Hf4CN3 (Cmmm), +3% biaxial strain in the (100) plane, other dimensions held
functional: PBEsol
electronic DOS in a window of about ±0.2 eV centered on the Fermi energy: 0.266 states/eV per atom
E(ε) − E(0): 40.54 meV/atom
mean biaxial stress (tension positive): 17.57 GPa

RbCdSb (P4/nmm), same cell size and shape as KCdSb
functional: vdW-DF-cx
electronic DOS in a window of about ±0.2 eV centered on the Fermi energy: 0.076 states/eV per atom

AuCuSn2 (P-3m1), +0.75% uniaxial strain along [1-100]
functional: PBE
remark: doubtful: the k-mesh, or the interpolation on it, may be too coarse
electronic DOS in a window of about ±0.2 eV centered on the Fermi energy: 0.339 states/eV per atom
mean Fermi speed: 11.02 10⁵ m/s

Zr2InS3 (P-3m1), on the lattice of Zr2InSe3
functional: TPSS
electronic DOS in a window of about ±0.2 eV centered on the Fermi energy: 0.547 states/eV per atom

Ta4Al3Ru (Im-3m)
functional: r2SCAN
electronic DOS in a window of about ±0.2 eV centered on the Fermi energy: 0.868 states/eV per atom

Fe2PdNi (P4/mmm)
functional: PBEsol
electronic DOS in a window of about ±0.2 eV centered on the Fermi energy: 0.616 states/eV per atom
DOS spin polarization near E_F: -47.68 %
maximum atom-resolved spin moment: 2.745 μ_B

Ta3Mn3Al2 (R3m), same cell size and shape as V3Mn3Al2
functional: PBE
electronic DOS in a window of about ±0.2 eV centered on the Fermi energy: 0.833 states/eV per atom
DOS spin polarization near E_F: -15.70 %
maximum atom-resolved spin moment: 0.281 μ_B

FeCo2Ni (P4/mmm), (001) plane strained biaxially by +2.4%
functional: PBEsol
electronic DOS in a window of about ±0.2 eV centered on the Fermi energy: 1.128 states/eV per atom
mean Fermi speed: 2.817 10⁵ m/s
DOS spin polarization near E_F: -63.59 %
maximum atom-resolved spin moment: 2.418 μ_B
E(ε) − E(0): 9.958 meV/atom
mean biaxial stress (tension positive): 6.008 GPa